- orthorhombic CdZnSiO4 (space group I212121, no. 24): PBEsol+U calculated widest gap in the density of states around EF 2.288 eV, calculated energy gap between occupied and unoccupied states 2.288 eV